First-principles data

Within GGA-PBE, a (111) film of Ag3Au (thickness ~10 Å, Zn replacing the outermost Ag atoms) is found to have a calculated electronic band gap of 0.00 eV. Within HSE06@PBE, a (110) film of CdSe (thickness ~13 Å, S replacing the outermost Se atoms) is found to have a calculated electronic band gap of 1.77 eV.